Computed values

At the DFT-r2SCAN level, the Mn-C pair (Mn on Ir's site and interstitial C) in Ir (space group Fm-3m) (108-site supercell, 3.37 Å apart, sharing 3 host neighbours, C beside 6 Ir) shows a nearest C–Ir separation of 2.03 Å.